{"compound": "Al2NP", "space_group": "P-3m1", "method": "r²SCAN", "N(E) within ~0.2 eV of EF [states/eV per atom]": 0.280, "average Fermi velocity [10⁵ m/s]": 10.18}
{"compound": "OsRhAl2", "space_group": "Fm-3m", "method": "optB86b-vdW", "N(E) within ~0.2 eV of EF [states/eV per atom]": 0.309, "average Fermi velocity [10⁵ m/s]": 8.214, "modulus of rigidity (Hill average) [GPa]": 126.0, "Hill-averaged Young's modulus [GPa]": 318.5, "elastic constant C11 [GPa]": 388.4, "elastic constant C12 [GPa]": 143.1}
{"compound": "Ga3NPAs", "space_group": "P3m1", "system": "+3.6% biaxial strain in the (11-20) plane, other dimensions held", "method": "GGA-PBEsol", "N(E) within ~0.2 eV of EF [states/eV per atom]": 0.094, "strain energy [meV per atom]": 28.17, "mean in-plane normal stress in the tension-positive convention [GPa]": 6.305}
{"compound": "Ti4TaC2N3", "space_group": "R3m", "method": "GGA-PBEsol", "N(E) within ~0.2 eV of EF [states/eV per atom]": 0.370}